Tl2CeAcS4 [#10]; r2SCAN+rVV10 shifted to the HSE06 gap; absorption threshold for vertical transitions at α = 1 μm⁻¹: 2.99 eV; theoretical E_onset − Eg: 0.39 eV; absorption threshold for vertical transitions at α = 10 μm⁻¹: 5.09 eV; linear absorption coefficient (direct transitions, 589 nm): 0.00 per μm; ideal solar conversion efficiency of a 0.5 micron thick PV cell without phonon-assisted absorption: 2.8 %